First-principles data

electron ionization of gaseous SO<sub>2</sub>(OH) with neutral loss of SO<sub>2</sub> to leave OH⁺ and 2 free electrons
functional: CCSD(T)//ωB97X-D3(BJ)
remark: not checked against measurements
thermochemical threshold at 0 K: 13.99 eV

Si(111) with every top Si atom bearing a single H, etch step (*Si)3SiH + H2O(g) + H2O(g) → (*Si)3Si(OH) + H2(g) + H2O(g) (H2O replacing H, with a second H2O as the proton's relay), in-plane supercell area: 1.15 nm2
functional: RPBE//r2SCAN+rVV10
remark: not checked against measurements
total binding energy of the two co-adsorbed molecules before reaction (negative if bound): 0.04 eV
E<sub>rxn</sub>, isolated reactants to isolated products: -0.38 eV
energy of reaction from the isolated reactants to the adsorbed products, without desorption: -0.44 eV
combined desorption energy of the two gas-phase products: 0.06 eV

Mo(CH<sub>3</sub>)Cl(a) → MoCl(a) + CH<sub>3</sub>(a) on the molybdenum (110) surface
functional: RPBE//rev-vdW-DF2
remark: this method puts whole depositions too far uphill
reaction energy with each species adsorbed separately: 0.17 eV

an isolated pair of neutral Ti and Ni atoms, lowest electronic state found
functional: scalar-relativistic r2SCAN
HOMO level at 0.2 Å separation: -4.51 eV
HOMO level at 0.25 Å separation: -4.58 eV
HOMO level at 0.3 Å separation: -5.05 eV
HOMO level at 0.35 Å separation: -5.37 eV
HOMO level at 0.4 Å separation: -6.06 eV
HOMO level at 0.45 Å separation: -4.84 eV